Calculated properties

With r²SCAN, we obtain for ordered Rb0.5K0.5CaP in P4mm (using the RbKCa2As2 cell parameters) (remark: without LO-TO splitting) a top optical phonon of 237 cm-1. With GGA-PBEsol, we obtain for AuAl3As2Se2 in P-4m2 (remark: without LO-TO splitting) a top optical phonon of 384 cm-1. Calculations on SrCu2SiS4 in I-42m with GGA-PBEsol (remark: without LO-TO splitting) yield a top optical phonon of 515 cm-1. Calculations on Co2LiSn in Fm-3m with HSE12s (remark: doubtful: a missing or small moment may come from starting with too little spin, or none; without LO-TO splitting) yield a top optical phonon of 439 cm-1.